[r2SCAN+rVV10] Sb17S27 (P1), (001) face, S (out of 3 S) termination above Sb: vacuum work function = 4.75 eV
[HSE] Ca2Al2Sn2O9 (Pbcn), Sm_Ca (remark: further charges may be stable; 4f levels left out): E(1+/0) - E_VBM = 4.78 eV, E_CBM - E(1+/0) = 0.06 eV
[r²SCAN] Zr4N3 (C2/m), (31-1) face, Zr4N3 termination above Zr4N3: displacement of surface zirconium atoms away from the middle of the slab = -0.08 Å, displacement of surface nitrogen atoms away from the middle of the slab = 0.08 Å
[r²SCAN] Mo3Si4 (I4/mmm), (101) face, Si termination above Mo, Si, Mo, Si and Mo: vacuum work function = 4.47 eV
[r²SCAN] Al6C3N2 (R-3m), pair of C_N and N_C antisite defects, charge: 0: site-exchange energy for two neighboring atoms = -0.98 eV
[HSE] CdZnTeSe (Cc), (010) surface, ending in ZnSe over CdTe, from the bulk band edges: CBM depth below vacuum = 4.13 eV
[r²SCAN] In2AlP3 (I-4m2): E_f = -0.48 eV per atom
[r²SCAN] YPd (Cmcm), (110) face, Y termination above Pd: tensile surface stress τ averaged over in-plane directions = 1.5 N/m
[r2SCAN+rVV10] Cd0.25Zn0.75S (P63mc), random alloy: E_f = -0.91 eV per atom
[r²SCAN] monoclinic ZrO2 (P21/c), Ca on Zr's site next to interstitial F (remark: Ca_Zr–F_i can rearrange into a lower defect; F_i can rearrange into a lower defect): E_bind for Ca_Zr^{2-} + F_i^{1-} → (Ca_Zr-F_i)^{3-} (positive means attraction) = 0.12 eV
[r²SCAN] Heusler ScNi2In, V_Ni^{0}, Ni-rich limit: ΔEf = 0.36 eV
[HSE] CaCu2O4 (I4_1/a), (110) face, half a plane of Ca termination above O, from the bulk band edges: E_vac − E_VBM = 7.01 eV